Calculated properties

the gas-phase dissociation TaF5(OH2) → TaF4(OH2) + F; CCSD(T)//ωB97X-D3(BJ) (remark: not checked against measurements); bond dissociation energy at 0 K: 6.29 eV
tetragonal SrTiO3 (I4/mcm), Ir on Ti's site, charge +1, spin 1, about C1 symmetry, nucleus: O with 1 Ir at 1.96 Å, 1 Ti at 2.00 Å and 2 Sr at 2.65 to 2.75 Å, 1.96 Å from the atom with the most spin, mean of 2 alike; HSE06 (remark: some of the distortion may be the host's own); isotropic ¹⁷O hyperfine coupling a: -2.04 MHz; axial ¹⁷O hyperfine coupling b (A∥ = a + 2b): -5.68 MHz; quadrupole coupling eQVzz/h of ¹⁷O: -6.19 MHz; field-gradient asymmetry η: 0.35; net spin on the atom (in its Voronoi cell): 0.063 electrons; net s spin on the atom (in its PAW sphere): 0.001 electrons
ordered Ga0.5Al0.5Sb (P-4m2), Nb substitutional on Ga, alloy with an ordered atomic arrangement; r2SCAN+rVV10 (remark: the spin is unsure); unpaired electrons (charge +1): 1; unpaired electrons (charge 0): 2; local moment on the Nb atom (charge +1, in its PAW sphere): 0.81 μB; local moment on the Nb atom (charge 0, in its PAW sphere): 1.40 μB
C (Fd-3m), Zn on C's site, charge +1, spin 3/2, about Td symmetry, nucleus: C with 4 C at 1.53 to 1.54 Å, 3.72 Å from the atom with the most spin, mean of 12 alike; HSE06; isotropic ¹³C hyperfine coupling a: 1.49 MHz; axial ¹³C hyperfine coupling b (A∥ = a + 2b): 0.56 MHz; net spin on the atom (in its Voronoi cell): 0.009 electrons; net s spin on the atom (in its PAW sphere): 0.001 electrons; net p spin on the atom (in its PAW sphere): 0.006 electrons
protonolysis reaction GeCl4(g) + (CH3)2NNH2(g) → GeCl3NHN(CH3)2(g) + HCl(g); ωB97X-D3(BJ); Ge-N distance (new bond in the first product): 1.80 Å; Ge-N Mayer bond order (new bond in the first product): 1.12; Hirshfeld charge on the Ge in the first product: 0.45 e; H-Cl distance (new bond in the second product): 1.28 Å; H-Cl Mayer bond order (new bond in the second product): 0.99
orthorhombic MoO3, Au substitutional on Mo; DD-RSH-CAM; distance from the Au atom to its nearest neighbour, O (charge +1): 1.87 Å; displacement of the Au atom from the lattice site (charge +1): 0.58 Å; distance from the Au atom to its nearest neighbour, O (charge 0): 1.92 Å; displacement of the Au atom from the lattice site (charge 0): 0.49 Å; distance from the Au atom to its nearest neighbour, O (charge -3): 1.91 Å; displacement of the Au atom from the lattice site (charge -3): 0.15 Å
4H-SiC (P63mc), As–Mg defect pair (As_{Si}–Mg_{Si}), 4H polytype, charge -1, C1 symmetry, local vibrational mode: the 3rd highest of 5, mostly of atoms other than the defect's Mg, in a phonon gap; r2SCAN (remark: its lab check passed, but had no case like this; the structure may be metastable in r2SCAN); harmonic wavenumber: 709 cm-1; harmonic wavenumber (²⁶Mg in place of ²⁴Mg at the defect's Mg): 708 cm-1; harmonic wavenumber (¹³C in place of ¹²C at a C 2.09 Å from the defect's Mg): 692 cm-1
a-In-Ga-O (cation ratio In:Ga = 1:5), O atom (bonded to 3 Ga at 1.85 to 1.89 Å), sample 6, generated by quenching, no defect introduced; LAK on r2SCAN geometries (remark: such values missed their lab check; a learned potential made the glass); quadrupole coupling C_Q of ¹⁷O: 6.22 MHz
bixbyite In2O3 (Ia-3), Ir on In's site, on the In site with 6 O neighbours at a mean 2.18 Å, net spin 1 μB at charge +1 and 0 μB at charge 0; DD-r2SCAN (remark: the carrier changes its orbital on the way; such barriers missed their lab check, and real ones can be far lower); classical capture barrier from the configuration-coordinate curves (electron capture at charge +1): 0.01 eV; Marcus capture barrier (electron capture at charge +1): 0.01 eV
amorphous Ga-Zn oxide (Ga:Zn = 5:1), O atom (bonded to 2 Ga and 1 Zn; 2.38 Å from the defect) at an O vacancy holding two H (charge +2; as one H on metal and a hydroxyl; the missing O was bonded to 3 Ga; nearest metals Ga at 1.8 Å, Ga at 2.0 Å, Ga at 2.2 Å, Ga at 3.1 Å and Zn at 3.6 Å); r2SCAN (remark: not checked against measurements; a learned potential made the glass; without the cell's charged background, about 0.2 eV higher per unit of positive charge; with the core hole its sign may differ); initial-state O 1s binding-energy shift (relative to its element's mean in the defect-free film): -0.15 eV; initial-state O 1s binding-energy shift (relative to the same atom without the defect): 0.22 eV
reaction Ni(EtCp)2* → Ni(cyclo[C(CHCH3)CHCHCHCH])(EtCp)* + H* on Ni/Si-terminated NiSi(111) precovered with 1.3 (EtCp) per nm², lateral cell area: 1.54 nm²; r2SCAN+rVV10//rev-vdW-DF2 (remark: the same calculation in rev-vdW-DF2 missed its lab check on clean surfaces' barriers; the clean surface's cell may differ in width); energy of the transition state less that on the clean surface, both relative to the gas: 0.04 eV
H loss from adsorbed CH3OH to give CH3O* and H* on Ru(0001) after preadsorption of 1.9 C5H5 per nm², lateral cell area: 1.59 nm²; harmonic transition-state theory on r2SCAN+rVV10//rev-vdW-DF2 (remark: the same calculation in rev-vdW-DF2 missed its lab check on clean surfaces' barriers; any barrier to entering the layer is left out); log10 of the reaction probability per collision from the gas (300 °C, if the layer doesn't block it): -0.5
SrHfO3 (perovskite, 8 f.u. cell, 2 Sn in place of Hf), quasi-random site occupation (one cell), zero-stress geometry; PBEsol (remark: not checked against measurements); energy relative to 0.75 perovskite SrHfO3 + 0.25 perovskite SrSnO3: -23.6 meV per formula unit
gas-phase dissociation Al(NMe2)⁺ → Al + NMe2⁺ (rearranged); ωB97M-V//ωB97X-D3(BJ) (remark: not checked against measurements); dissociation energy at 0 K: 1.85 eV
reaction Ir(MeCp)(cod)* → Ir(cyclo[CCH2CH2CHCHCH2CH2CH])(MeCp)* + H* on Ir(211) precovered with 7.7 O per nm², 1.82 nm² cell, cod: 1,5-cyclooctadiene; optB88-vdW//rev-vdW-DF2 (remark: the same calculation in rev-vdW-DF2 missed its lab check on clean surfaces' barriers; an adsorbed state may be short-lived); activation barrier from the adsorbed reactant: 2.45 eV
β-Ga2O3 (C2/m), Tc on Ga's site, charge +3, spin 1/2, on the Ga site with 4 O at a mean 1.84 Å, about Cs symmetry, nucleus: Ga with 6 O at 1.87 to 2.18 Å, 3.35 Å from the atom with the most spin; HSE06 (remark: the isotropic part lacks core polarization); isotropic ⁶⁹Ga hyperfine coupling a: 9.15 MHz; axial ⁶⁹Ga hyperfine coupling b (A∥ = a + 2b): 1.28 MHz
H2O2-mediated oxidation of the silicon model compound SiH(SiH3)2–H at the Si–H bond in aqueous solution, 4 additional explicit water molecules, 1 M etchant, stepwise oxidation; DLPNO-CCSD(T)/CBS//B3LYP-D4 plus ωB97M-V/SMD solvation (remark: this method missed its lab check); Gibbs energy of the reactant complex relative to the separated reactants (25 °C): 29.3 kJ/mol; Gibbs energy of the intermediate relative to the separated reactants (adduct, 25 °C): 122.4 kJ/mol; Gibbs energy of the second transition state relative to the separated reactants (H-O forms, Si-H breaks and O-O breaks, 25 °C): 145.4 kJ/mol; Gibbs energy of the product complex relative to the separated reactants (25 °C): -391.5 kJ/mol
monoclinic-phase (001) HfO2 on top of a-SiO2, Hf atom (bonded to 6 O at 1.92 to 2.22 Å; 4.0 Å from the defect's centre; 1.7 Å into the monoclinic HfO2 from the interface) at interstitial H (charge +1; 0.5 Å into the amorphous SiO2 from the interface) in a stack; HSE06 (remark: one small model of the interface); intrinsic-atomic-orbital (IAO) charge of Hf (ground state): 1.51 e
AlH(CH3) adsorbed on Al-terminated θ-CuAl2(001) precovered with 1.1 iPr-amd per nm², 1.83 nm² cell, iPr-amd: N,N'-diisopropylacetamidinate; RPBE//rev-vdW-DF2 (remark: the same calculation in rev-vdW-DF2 missed its lab check on clean surfaces); formation energy (against Al(s) and CH4(g)): 0.52 eV
reaction SiF* → F* + Si* on Si-terminated tetragonal WSi2(112) precovered with 16.9 Si per nm², lateral cell area: 1.24 nm²; RPBE//rev-vdW-DF2 (remark: the surface itself rearranges; the layer rearranges into a lower form than its reference; the layer has a lower arrangement that the search missed; counts from the reactant's rearranged layer); activation barrier from the adsorbed reactant: 1.52 eV
a-Al2O3 (7.2 OH/nm²), Zr atom (in C11H24N3Zr; bonded to 3 N and 5 C, and to O of the surface) of reacted ZrCp(NMe2)3 (turned into C11H24N3Zr (with H from the slab, on O)), coverage = 0.45/nm2; PBEsol ΔSCF on r2SCAN+rVV10 geometries (remark: not checked against measurements; one small patch, and a learned potential made the glass; the surface is metastable, as it has a lower form; other products may be lower; less sure for a transition metal in a compound); core-level Zr 3d5/2 binding-energy shift (relative to Zr bonded to 3 N and 5 C in gaseous ZrCp(NMe2)3): 0.78 eV
N on O's site near the interface of Al2O3 on Al0.25Ga0.75N(0001), 1.7 Å into the amorphous Al2O3 from interface 2, the N face, (000-1), of Al0.25Ga0.75N against Al2O3, at a site bonded to 3 Al, Fermi level at the VBM of Al0.25Ga0.75N, against N2 molecules and O2 molecules; HISS (remark: one site in one model; includes a wider rearrangement of the stack; not converged with the cell's size; not checked against measurements); formation energy (charge +3): 2.64 eV; formation energy (charge +2): 2.91 eV
AlN(10-10) with every top-layer Al capped by one F and every top-layer N capped by one H, recoil ejection of AlF from the surface, whole AlF group kicked along the outward surface normal, 3 Al–N bonds to the surface, group's Al atom 1.56 Å below the topmost atom, 0.93 nm² cell, 0 K; RPBE on r2SCAN geometries (remark: not checked against measurements); frozen-atom removal energy (to take neutral AlF far away with every atom frozen): 7.90 eV
aqueous conversion of [Ti(C2H3O3)(OH)(H2O)4]²⁺ (octahedral, singlet, ligand bound by 1 alcohol O, protonated at carboxyl O) to [Ti(C2H3O3)(OH)(H2O)3]²⁺ (octahedral, singlet, ligand bound by 1 alcohol O and 1 carboxyl O, protonated at carboxyl O), balanced by liquid water; ligand, in any protonation state: glycolate; ωB97M-V/SMD//B3LYP-D4 with no outer waters (remark: not checked against measurements); standard Gibbs energy change at 25 °C: -1.3 kJ/mol